gas-phase ligand exchange Ni(tmeda)Cl2 + SiH2I2 → Ni(tmeda)ClI + SiH2ClI, tmeda: tetramethylethylenediamine | ωB97X-D3(BJ) | Ni-I distance (new bond in the first product): 2.52 Å | Ni-I Mayer bond order (new bond in the first product): 0.90 | Hirshfeld charge on the Ni in the first product: 0.24 e | Si-Cl distance (new bond in the second product): 2.04 Å | Si-Cl Mayer bond order (new bond in the second product): 1.18 | Hirshfeld charge on the Si in the second product: 0.30 e